Calculated properties

tetragonal GaFe4Y3O12 in I-42d, tetragonal; r2SCAN+U; ρ_calc 5.27 g/cm3; ΔE vs. competing phases 0 meV/atom
Zr2Ti2Co2Ga5 in P2/m; r2SCAN; largest local moment 0.87 μ_B; volume magnetization μ_0M 0.00 T; Fermi-level spin polarization magnitude 0.00 %; energy gain of the FM state over the most stable alternative spin configuration -19 meV per magnetic atom